First-principles data

Q: What does GGA-PBEsol give for hexagonal ThIrCd in P-62m, no. 189 (remark: without LO-TO splitting)?
A: The maximum zone-center phonon frequency (no LO-TO splitting) is 176 1/cm.